Computed values

an α-In2Se3-type monolayer of AlGaSe3 (Se-Al-Se-Ga-Se from the bottom), the polar form is the one with its fourfold metal below, in a form with sixfold metals and the middle anion off-centre, on its own relaxed lattice | DFT (LDA) (remark: not checked against measurements) | energy relative to the polar form: -139.50 meV per 5-atom cell
monolayer Al2SeTe2 in the α-In2Se3 structure with atomic sequence Te–Al–Se–Al–Te from bottom to top, in a form with sixfold metals and the middle anion centred (AbCaB), on its own relaxed lattice | DFT (LDA) (remark: not checked against measurements; the gap closes away from the polar form, so it's sensitive to the k-mesh) | energy relative to the polar form: 276.00 meV per 5-atom cell
α-In2Se3-type monolayer of GaInSSe2 with Se-Ga-S-In-Se stacking from the bottom, the polar form is the one with its fourfold metal below, lowest form kept from a search in a 1×1 cell, on the polar form's lattice, space group P3m1 | r2SCAN+rVV10 (remark: not checked against measurements; only roughly relaxed, and may have returned to the polar or another known form) | energy relative to the polar form: 9.00 meV per 5-atom cell | magnitude of the electrostatic potential step across it: 1.52 V | thickness between its outer atomic planes: 6.28 Å
monolayer Ga2SeTe2 in the α-In2Se3 structure with atomic sequence Te–Ga–Se–Ga–Te from bottom to top, in a form with sixfold metals and the middle anion centred (AbCaB), on its own relaxed lattice | r2SCAN+rVV10 (remark: not checked against measurements; the gap closes away from the polar form, so it's sensitive to the k-mesh; the polar form has no barrier to reversal) | energy relative to the polar form: 593.56 meV per 5-atom cell